Simulation summary

Cd5Se3Te2 (R3m) by GGA-PBEsol (remark: without LO-TO splitting) -> highest Γ-point phonon frequency 190 1/cm
InAlSn2 (P4/mmm) by PET-OMAD-S (machine-learned potential) (remark: doubtful: it relaxed to a cell whose proportions differ from the given one's by over 8%) -> elastic stiffness constant C44 15.22 GPa, isotropic Poisson ratio (VRH) 0.435, aggregate compressional wave velocity VP 3.033 km s⁻¹, vt (polycrystal) 1.027 km s⁻¹, Debye temperature derived from elastic moduli 120.8 K